{"compound": "tetragonal lanthanum silver oxide (LaAg2O4)", "space_group": "No. 88", "system": "biaxial ε∥ = +0.75%, (001) plane", "method": "GGA-PBEsol", "volume [A^3/atom]": 13.6}